{"formula": "tetragonal LaRhAl6", "sg": "P4/mmm", "xc": "r²SCAN+rVV10", "formation energy per atom [eV/atom]": -0.57}
{"formula": "rhombohedral Mg2InSbO6", "sg": "R3", "case": "temperature: 300, grain: 20", "xc": "Boltzmann equation in r²SCAN", "mean κ_lat at T = 300 K obtained by solving the phonon Boltzmann equation with r2SCAN force constants [W m-1 K-1]": 10.31, "lattice contribution to the thermal conductivity along the least conducting axis at 300 K, calculated by solving the BTE with the r²SCAN functional [W m-1 K-1]": 10.20, "ratio of κL in the most conductive direction to that in the least conductive at 300 K (Boltzmann transport, r²SCAN)": 1.03, "mean phonon Γ/ω at 300 K (r2SCAN BTE) [%]": 1.30, "fractional contribution of intermode tunnelling to κph at T = 300 K from the phonon Boltzmann equation in r2SCAN [%]": 2.00, "mean phonon thermal conductivity κph at 300 K and 20 nm grain size calculated with the r2SCAN functional [W m-1 K-1]": 2.93}
{"formula": "L21 Fe2VSi", "xc": "DFT-r2SCAN", "mass density [g cm⁻³]": 7.10, "E_hull (compound itself excluded from the hull) [meV/atom]": -20, "crystal binding energy relative to isolated atoms [eV/atom]": 5.03, "DOS at EF [per eV per atom]": 0.36}
{"formula": "olivine-type LiScSiO4", "xc": "DFT-r2SCAN", "formation energy per atom [eV/atom]": -3.23}
{"formula": "monoclinic AgZnInSe3", "sg": "Cm", "case": "(001) facet", "xc": "r²SCAN+rVV10", "specific surface energy [J/m^2]": 0.52}
{"formula": "MgMnGe2O6", "sg": "C2/c", "xc": "r²SCAN+U", "formation energy per atom [eV/atom]": -2.21}
{"formula": "tetragonal Fe2Ni3", "sg": "I4/mmm", "xc": "DFT-r2SCAN", "spectral width of the hyperbolic region [eV]": 0.00, "metric chroma (C*)": 5, "L* value": 84, "redness (a*)": -4, "colour coordinate b*": 3, "minimum principal-axis plasma energy ħω_p,min [eV]": 6.03}
{"formula": "tetragonal Zr4Al5", "sg": "I4/mmm", "xc": "DFT-r2SCAN", "mass density [g cm⁻³]": 4.85, "E_hull (compound itself excluded from the hull) [meV/atom]": 106, "crystal binding energy relative to isolated atoms [eV/atom]": 4.98, "DOS at EF [per eV per atom]": 0.65}
{"formula": "orthorhombic CsBeSbSe3", "sg": "Cmc21", "xc": "r²SCAN+rVV10", "shear modulus μ [GPa]": 15, "Young modulus [GPa]": 37}
{"formula": "rhombohedral CdAlSbTe", "sg": "R3m", "xc": "DFT-r2SCAN", "mass density [g cm⁻³]": 5.04, "E_hull (compound itself excluded from the hull) [meV/atom]": 18, "crystal binding energy relative to isolated atoms [eV/atom]": 2.77}
{"formula": "monoclinic InAlTe3", "sg": "Cc", "xc": "r²SCAN+rVV10", "bulk modulus B0 [GPa]": 26}
{"formula": "LaFeSi", "sg": "P4/nmm", "xc": "DFT-r2SCAN", "bulk modulus B0 [GPa]": 63}
{"formula": "Ca2LaIr", "sg": "Cmcm", "xc": "vdW-DF-cx", "total magnetic moment per atom [Bohr magnetons per atom]": 0.00}
{"formula": "tetragonal GdAuTe2", "sg": "P-421m", "xc": "DFT-r2SCAN", "mass density [g cm⁻³]": 8.59, "E_hull (compound itself excluded from the hull) [meV/atom]": 59, "crystal binding energy relative to isolated atoms [eV/atom]": 4.00}
{"formula": "monoclinic HgTeO4", "sg": "P2/c", "xc": "r²SCAN+rVV10", "phonon mean free path at 50% cumulative lattice thermal conductivity at 300 K (BTE, r2SCAN) [nm]": 24.0, "four-phonon (4ph) share of scattering among the phonons responsible for heat transport at 300 K from the Peierls–Boltzmann equation in r2SCAN [%]": 12.0}
{"formula": "spinel CoCr2O4", "sg": "Fd-3m", "xc": "r²SCAN+U, with HSE06's ε∞", "static dielectric constant κ": 9.8}
{"formula": "monoclinic K3Bi2(BO3)3", "sg": "P21/c", "xc": "r²SCANh", "static dielectric constant κ": 11.4}
{"formula": "orthorhombic HfRh2", "sg": "Cmmm", "xc": "DFT-r2SCAN", "shear modulus μ [GPa]": 92, "Young modulus [GPa]": 241}
{"formula": "orthorhombic Hf2ZrO", "sg": "Cmmm", "xc": "DFT-r2SCAN", "bulk modulus B0 [GPa]": 146}
{"formula": "orthorhombic Cu2SiTe3", "sg": "Cmc21", "xc": "DFT-HSE06", "calculated band gap Eg [eV]": 0.87}
{"formula": "tetragonal Ga2GeTe", "sg": "I-42d", "case": "gap: HSE06", "xc": "Meep, on r²SCAN+rVV10 with the gap of HSE06", "mask-induced best-focus difference between two pitches [nm]": 11.9, "dense-line contrast of the mask [%]": 91.6}
{"formula": "tetragonal LaIr2Ge2", "sg": "P4/nmm", "xc": "phonons alone in r²SCAN, at 300 K", "mean free path of conduction electrons at 300 K with the r2SCAN meta-GGA [nm]": 3.5}
{"formula": "rhombohedral MgTi4Co5", "sg": "R-3m", "case": "(10-14) facet", "xc": "DFT-r2SCAN", "specific surface energy [J/m^2]": 2.50}
{"formula": "orthorhombic ScInN2", "sg": "Pmc21", "case": "(100) facet", "xc": "DFT-r2SCAN", "specific surface energy [J/m^2]": 1.65}